(001)-oriented NbZr2Se surface (#129) / r2SCAN / work function 4.02 eV
(100)-oriented NiV4B4 surface (#12), without spin polarization / r2SCAN / work function 3.39 eV
(110)-oriented GaMnFe2 surface (#225) / r2SCAN / work function 4.51 eV
(101)-oriented Al6Cu2Ni surface (#139), without spin polarization / r2SCAN / work function 4.45 eV
Hf3CN (R-3), (2-1-13) surface / r2SCAN / work function 3.78 eV
(110)-oriented RhCoFe2 surface (#123) / r2SCAN / work function 4.83 eV
(102)-oriented ZrTe2S surface (#11) / r2SCAN+D4 / work function 4.59 eV
Ir2Pt6BeSi3 (Cmmm), (241) surface / r2SCAN / work function 5.15 eV